Computed values

At the r2SCAN on HSE06 geometries level, substitutional As on the Al site in α-aluminum(III) oxide (charge +1, spin 1/2, about C3 symmetry, nucleus: O with 3 Al at 1.89 to 2.02 Å and 1 As at 2.00 Å, 2.0 Å from the atom with the most spin, mean of 3 alike) (remark: this charge is never the stable one; in a test radical the isotropic part was over 25% off the all-electron value) shows an isotropic ¹⁷O hyperfine constant A_iso of -48.0 MHz and an anisotropic ¹⁷O hyperfine coupling constant b (A∥ = a + 2b) of -14.0 MHz.

According to PBEsol on HSE06 geometries, substitutional Mg on the Si site neighboring H at an interstitial site in α-quartz silicon(IV) oxide (P3_221) (charge 0, spin 1/2, about C1 symmetry, nucleus: O with 1 Si at 1.61 Å and 1 Mg at 1.89 Å, with the most spin) has an isotropic ¹⁷O hyperfine constant A_iso of -13.8 MHz, an anisotropic ¹⁷O hyperfine coupling constant b (A∥ = a + 2b) of -61.2 MHz, a ¹⁷O CQ of -5.74 MHz and a local spin population from Voronoi analysis of 0.409 electrons.

At the HSE06 level, substitutional Si on the Hf site neighboring a missing O atom in monoclinic hafnium(IV) oxide (charge +1, spin 1/2, on the O site with 3 Hf at a mean 2.08 Å, about C1 symmetry, nucleus: O with 3 Hf at 2.04 to 2.11 Å, 3.53 Å from the atom with the most spin) (remark: this charge is never the stable one) shows an isotropic ¹⁷O hyperfine constant A_iso of -13.7 MHz, an anisotropic ¹⁷O hyperfine coupling constant b (A∥ = a + 2b) of -3.96 MHz, a ¹⁷O CQ of 0.73 MHz, an EFG asymmetry parameter η of 0.73, a local spin population from Voronoi analysis of 0.056 electrons and a Ns↑ − Ns↓ in the atom's PAW sphere of 0.002 electrons.

At the PBEsol on HSE06 geometries level, substitutional Cu on the Ti site in rutile titanium(IV) oxide (P4_2/mnm) (charge -2, spin 1/2, about C2h symmetry, nucleus: O with 2 Ti at 1.82 to 1.91 Å and 1 Cu at 2.10 Å, 2.1 Å from the atom with the most spin, mean of 2 alike) shows an isotropic ¹⁷O hyperfine constant A_iso of -18.0 MHz, an anisotropic ¹⁷O hyperfine coupling constant b (A∥ = a + 2b) of -11.0 MHz, a ¹⁷O CQ of -2.45 MHz and a local spin population from Voronoi analysis of 0.067 electrons.

According to DD-PBE0 on HSE06 geometries, a missing O atom in ordered Hf0.5Zr0.5O2 (Pc) (polar orthorhombic phase, Hf and Zr in alternate (001) planes, charge +1, spin 1/2, on the O site with 1 Hf and 2 Zr at a mean 2.11 Å, about C1 symmetry, nucleus: O with 2 Zr at 2.06 to 2.13 Å and 1 Hf at 2.15 Å, 2.13 Å from the atom with the most spin) has an isotropic ¹⁷O hyperfine constant A_iso of -8.64 MHz, an anisotropic ¹⁷O hyperfine coupling constant b (A∥ = a + 2b) of -3.20 MHz, a ¹⁷O CQ of 0.87 MHz and a local spin population from Voronoi analysis of 0.046 electrons.

At the DD-PBE0 on HSE06 geometries level, N on O's site in monoclinic ZrO2 (P21/c) (charge +2, spin 1/2, on the O site with 3 Zr at a mean 2.09 Å, about C1 symmetry, nucleus: O with 1 N at 1.38 Å and 3 Zr at 2.29 to 2.30 Å, 1.38 Å from the atom with the most spin) shows an isotropic ¹⁷O hyperfine constant A_iso of -12.1 MHz, an anisotropic ¹⁷O hyperfine coupling constant b (A∥ = a + 2b) of -23.4 MHz, a ¹⁷O CQ of -11.3 MHz and a local spin population from Voronoi analysis of 0.129 electrons.

According to DD-PBE0 on HSE06 geometries, substitutional Pt on the Zn site in zinc monoxide (charge +2, spin 1, about C3v symmetry, nucleus: O with 4 Zn at 1.94 to 1.98 Å, 4.97 Å from the atom with the most spin, mean of 6 alike) (remark: the ground state is unsure) has an isotropic ¹⁷O hyperfine constant A_iso of -1.46 MHz, an anisotropic ¹⁷O hyperfine coupling constant b (A∥ = a + 2b) of -0.84 MHz, a ¹⁷O CQ of -0.38 MHz and a local spin population from Voronoi analysis of 0.009 electrons.

At the HSE06 level, a missing Ga atom neighboring a missing O atom in indium gallium zinc oxide (P2/m) (Ga and Zn ordered in rows, charge 0, spin 1/2, on the O site with 2 Ga and 2 Zn at a mean 1.99 Å, about C1 symmetry, nucleus: O with 3 In at 2.10 to 2.11 Å, 3.1 Å from the atom with the most spin) shows an isotropic ¹⁷O hyperfine constant A_iso of -5.83 MHz, an anisotropic ¹⁷O hyperfine coupling constant b (A∥ = a + 2b) of -4.61 MHz, a ¹⁷O CQ of 3.07 MHz, an EFG asymmetry parameter η of 0.08, a local spin population from Voronoi analysis of 0.025 electrons and a Ns↑ − Ns↓ in the atom's PAW sphere of 0.001 electrons.